Simulation summary

Q: What does r2SCAN+rVV10 + harmonic transition-state theory on rescaled r2SCAN geometries and vibrations give for I hopping between interstitial positions in OsAl [Pm-3m, #221] (resting configuration: I substitutes for Al and expels it, in I2 gas at 1 bar, ideal dilute solution without compound formation) (remark: not checked against measurements; the lowest interstitial has a host atom off its site, which may take a high barrier to reach; the small cell strains the interstitial, raising its energy; the small cell strains the saddle, raising its energy; one saddle of the network is mostly a move of host atoms, with an assumed prefactor; reaching this path from the most stable site may cost more)?
A: The log10 of the permeability in atoms/(m s) (100 °C) is -137.9, the log10 of the permeability in atoms/(m s) (400 °C) is -68.9 and the log10 of the permeability in atoms/(m s) (800 °C) is -36.9.